Simulation summary

| compound | symmetry | case | functional | remark | result |
|---|---|---|---|---|---|
| PtAl2 | Fm-3m | free-standing 0.56 nm diameter [110] nanowire, 6 atoms per repeat, as Al4Pt2 | RPBE on rescaled r2SCAN geometries | this method missed its lab check on elements' work functions; partly reconstructed from the ideal cut | work function 4.13 eV |
| cubic scandium trialuminide | Pm-3m | suspended (110)-oriented film, 1.3 nm in thickness,, 9 atomic layers, both faces Al-terminated, with 4.2 Cl atoms/nm² adsorbed in an ordered layer on the top face | r2SCAN meta-GGA | this method missed its lab check on elements' work functions | mean work function φ (upper and lower surfaces) 4.24 eV |
| tetragonal dimolybdenum nitride | I4$_{1}$/amd | free-standing [110] NW (diameter 0.48 nm), 9 atoms per repeat, as Mo6N3 | PBEsol on rescaled r2SCAN geometries | this method missed its lab check on elements' work functions; partly reconstructed from the ideal cut | work function 3.88 eV |
| Br/CoSi$_{2}$(111) (Si-Co-Si trilayer termination) at 8.2 Br nm⁻², from the clean surface | - | 1.10 nm² cell | rev-vdW-DF2//r2SCAN+rVV10 | - | work function 5.51 eV; change in work function from the unmodified surface 0.21 eV |